{"formula": "orthorhombic As1 Cu1 Mg1 O4", "sg": "Cmcm, #63", "case": "Li-for-Mg substitution (LiMg)", "xc": "the study of a defect (r²SCAN, against HSE06's band edges, with one trapped carrier's self-interaction removed)", "dopant formation energy at mid-gap [eV]": -0.44}
{"formula": "tetragonal Cd3 O5 Si1", "sg": "P4/nmm, #129", "case": "Na-for-Cd substitution (NaCd)", "xc": "the study of a defect (r²SCAN, against HSE06's band edges, with one trapped carrier's self-interaction removed)", "dopant formation energy at mid-gap [eV]": 0.94}
{"formula": "Sc6Ge7Br14Cl18", "sg": "P1", "case": "Ga on Ge's site", "xc": "the study of a defect (r²SCAN+rVV10, against HSE06's band edges)", "dopant formation energy at mid-gap [eV]": 0.78}
{"formula": "tetragonal rubidium gallium oxide RbGaO₂", "sg": "I4̄2d, #122", "case": "Zn-for-Ga substitution (ZnGa)", "xc": "the study of a defect (r²SCAN, against HSE06's band edges, with one trapped carrier's self-interaction removed)", "dopant formation energy at mid-gap [eV]": 0.43}
{"formula": "orthorhombic Cs1 F1 Ge1 O1", "sg": "Pna2₁, #33", "case": "Ga-for-Ge substitution (GaGe)", "xc": "the study of a defect (r²SCAN, against HSE06's band edges)", "dopant formation energy at mid-gap [eV]": 1.84}
{"formula": "orthorhombic magnesium beryllium hafnium sulfide MgBeHfS₄", "sg": "Pnma, #62", "case": "Li-for-Be substitution (LiBe)", "xc": "the study of a defect (r²SCAN, against HSE06's band edges)", "dopant formation energy at mid-gap [eV]": 0.29}
{"formula": "monoclinic cesium indium telluride CsInTe₂", "sg": "C2/c, #15", "case": "Zn-for-In substitution (ZnIn)", "xc": "the study of a defect (r²SCAN+rVV10, against HSE06's band edges, with one trapped carrier's self-interaction removed)", "dopant formation energy at mid-gap [eV]": 0.17}
{"formula": "triclinic Al2 As4 K1 S10 Tl1", "sg": "P1, #1", "case": "Ge-for-As substitution (GeAs)", "xc": "the study of a defect (r²SCAN, against HSE06's band edges, with one trapped carrier's self-interaction removed)", "dopant formation energy at mid-gap [eV]": 1.04}
{"formula": "monoclinic Ag2 Al2 S1 Te3", "sg": "C2, #5", "case": "Be-for-Al substitution (BeAl)", "xc": "the study of a defect (r²SCAN+rVV10, against HSE06's band edges)", "dopant formation energy at mid-gap [eV]": 0.45}
{"formula": "monoclinic Ba1 N8 Si5 Sn1", "sg": "Cm, #8", "case": "B-for-Si substitution (BSi)", "xc": "the study of a defect (r²SCAN, against HSE06's band edges)", "dopant formation energy at mid-gap [eV]": 0.18}
{"formula": "trigonal lead magnesium chloride PbMgCl₆", "sg": "P3̄1c, #163", "case": "Li-for-Mg substitution (LiMg)", "xc": "the study of a defect (r²SCAN+rVV10, against HSE06's band edges, with one trapped carrier's self-interaction removed)", "dopant formation energy at mid-gap [eV]": 0.65}
{"formula": "monoclinic potassium sodium zinc oxide K₃NaZn₁₂O₁₄", "sg": "Pm, #6", "case": "Li-for-Zn substitution (LiZn)", "xc": "the study of a defect (r²SCAN+rVV10, against HSE06's band edges, with one trapped carrier's self-interaction removed)", "dopant formation energy at mid-gap [eV]": 0.29}
{"formula": "hexagonal Ba3 Br1 Ca4 Cl1 H12", "sg": "P6̄, #174", "case": "Na-for-Ca substitution (NaCa)", "xc": "the study of a defect (r²SCAN, against HSE06's band edges)", "dopant formation energy at mid-gap [eV]": 1.23}
{"formula": "orthorhombic Ba1 Ge1 N8 Si5", "sg": "Pmn2₁, #31", "case": "B-for-Si substitution (BSi)", "xc": "the study of a defect (r²SCAN, against HSE06's band edges)", "dopant formation energy at mid-gap [eV]": 0.48}
{"formula": "hexagonal beryllium rhodium iodide Be₃Rh₂I₁₂", "sg": "P622, #177", "case": "Li-for-Be substitution (LiBe)", "xc": "the study of a defect (r²SCAN+rVV10, against HSE06's band edges, with one trapped carrier's self-interaction removed)", "dopant formation energy at mid-gap [eV]": 0.90}
{"formula": "Ge(SO3)(SeO3)", "sg": "P213", "case": "As on Se's site", "xc": "the study of a defect (r²SCAN+rVV10, against HSE06's band edges, with one trapped carrier's self-interaction removed)", "dopant formation energy at mid-gap [eV]": 1.00}
{"formula": "orthorhombic magnesium tin sulfide MgSn₂S₃", "sg": "Pnma, #62", "case": "In-for-Sn substitution (InSn)", "xc": "the study of a defect (r²SCAN+rVV10, against HSE06's band edges, with one trapped carrier's self-interaction removed)", "dopant formation energy at mid-gap [eV]": 0.35}
{"formula": "tetragonal potassium zinc oxide K₂Zn₆O₇", "sg": "P4₂/mnm, #136", "case": "Li-for-Zn substitution (LiZn)", "xc": "the study of a defect (r²SCAN+rVV10, against HSE06's band edges, with one trapped carrier's self-interaction removed)", "dopant formation energy at mid-gap [eV]": 0.30}
{"formula": "chalcopyrite ZnGeP₂", "sg": "I4̄2d, #122", "case": "Li-for-Zn substitution (LiZn)", "xc": "the study of a defect (r²SCAN, against HSE06's band edges)", "dopant formation energy at mid-gap [eV]": 0.33}
{"formula": "MgBeSn2P4", "sg": "I-4", "case": "Ga on Sn's site", "xc": "the study of a defect (r²SCAN, against HSE06's band edges, with one trapped carrier's self-interaction removed)", "dopant formation energy at mid-gap [eV]": 0.48}
{"formula": "monoclinic potassium sodium gallium oxide KNaGa₂O₄", "sg": "Pc, #7", "case": "Zn-for-Ga substitution (ZnGa)", "xc": "the study of a defect (r²SCAN, against HSE06's band edges, with one trapped carrier's self-interaction removed)", "dopant formation energy at mid-gap [eV]": 0.63}
{"formula": "tetragonal As1 Ge2 K1 O12 Sr2 Y2", "sg": "I4₁/acd, #142", "case": "Ga-for-Ge substitution (GaGe)", "xc": "the study of a defect (r²SCAN, against HSE06's band edges, with one trapped carrier's self-interaction removed)", "dopant formation energy at mid-gap [eV]": 0.98}
{"formula": "rhombohedral Al1 As1 S1 Zn1", "sg": "R3m, #160", "case": "Be-for-Al substitution (BeAl)", "xc": "the study of a defect (r²SCAN, against HSE06's band edges)", "dopant formation energy at mid-gap [eV]": 0.48}
{"formula": "wurtzite-derived MgGeN₂", "case": "Li-for-Mg substitution (LiMg)", "xc": "the study of a defect (r²SCAN, against HSE06's band edges, with one trapped carrier's self-interaction removed)", "dopant formation energy at mid-gap [eV]": 1.47}
{"formula": "monoclinic rubidium zinc oxide Rb₂Zn₂O₃", "sg": "P2₁/c, #14", "case": "Li-for-Zn substitution (LiZn)", "xc": "the study of a defect (r²SCAN, against HSE06's band edges, with one trapped carrier's self-interaction removed)", "dopant formation energy at mid-gap [eV]": 0.12}
{"formula": "triclinic Al3 As1 Ca12 Ga8 N36 Si12", "sg": "P1, #1", "case": "B-for-Si substitution (BSi)", "xc": "the study of a defect (r²SCAN, against HSE06's band edges)", "dopant formation energy at mid-gap [eV]": 0.37}
{"formula": "monoclinic silver aluminum tin sulfide AgAlSn₂S₄", "sg": "P2₁/c, #14", "case": "In-for-Sn substitution (InSn)", "xc": "the study of a defect (r²SCAN+rVV10, against HSE06's band edges)", "dopant formation energy at mid-gap [eV]": 0.56}
{"formula": "ScI2Cl", "sg": "C2/m", "case": "Mg on Sc's site", "xc": "the study of a defect (r²SCAN+rVV10, against HSE06's band edges, with one trapped carrier's self-interaction removed)", "dopant formation energy at mid-gap [eV]": 1.02}
{"formula": "monoclinic Be1 Cs1 Rb1 Si1 Te4", "sg": "C2, #5", "case": "Li-for-Be substitution (LiBe)", "xc": "the study of a defect (r²SCAN+rVV10, against HSE06's band edges, with one trapped carrier's self-interaction removed)", "dopant formation energy at mid-gap [eV]": -0.06}
{"formula": "rhombohedral barium tungsten oxide Ba₃W₂O₉", "sg": "R3̄c, #167", "case": "K-for-Ba substitution (KBa)", "xc": "the study of a defect (r²SCAN, against HSE06's band edges, with one trapped carrier's self-interaction removed)", "dopant formation energy at mid-gap [eV]": 0.18}
{"formula": "Cu2Zn3Br8", "sg": "P-4", "case": "Li on Zn's site", "xc": "the study of a defect (r²SCAN+rVV10, against HSE06's band edges, with one trapped carrier's self-interaction removed)", "dopant formation energy at mid-gap [eV]": -0.89}
{"formula": "BaLaHOF2", "sg": "P4/nmm", "case": "K on Ba's site", "xc": "the study of a defect (r²SCAN+rVV10, against HSE06's band edges)", "dopant formation energy at mid-gap [eV]": 1.44}